Calculated properties

gas-phase abstraction Ir(cod)Cp + OH → Ir(cyclo[CH2CH2CHCHCH2CHCHCH])Cp + H2O, cod: 1,5-cyclooctadiene
functional: PW6B95-D3(BJ)//ωB97X-D3(BJ)
remark: the same calculation in ωB97M-V missed its lab check on transition metals' reaction enthalpies
H(products) − H(reactants) at 298 K: -111.2 kJ mol⁻¹

amorphous In2O3, O atom (bonded to 3 In at 2.09 to 2.16 Å) (the lower in coupling of 2 such), defect-free, quenched sample 7
functional: LAK on r²SCAN geometries
remark: such values missed their lab check; a learned potential made the glass; the sign means little, as η is near 1
¹⁷O quadrupole coupling C_Q (eQV_zz/h): -3.01 MHz

interstitial F in amorphous In-Ga-Zn oxide (In:Ga:Zn = 2:1:1), mean over 3 sites with 2 In around the defect's anion, Fermi level at the conduction band minimum, against ½F2
functional: HSE06
remark: a learned potential made the glass; not checked against measurements
formation energy of the defect in the -1 charge state: -3.12 eV

a-InGaZnO (In:Ga:Zn = 3:1:1), O atom (bonded to 2 In; to 3 In without the defect; 1.92 Å from the defect) at an O vacancy with one H 3.6 Å away (charge -1; as H on metal; the missing O was bonded to 3 In; the metals nearest to the vacant site are Ga at 1.7 Å, In at 1.7 Å, In at 2.3 Å, In at 3.1 Å and In at 3.1 Å)
functional: LAK on r²SCAN geometries
remark: such values missed their lab check; a learned potential made the glass; it may ionize in a larger cell; metals trap two of the electrons, and in HSE06 such forms are almost never as stable as charge +1
¹⁷O quadrupole coupling C_Q (eQV_zz/h): 4.45 MHz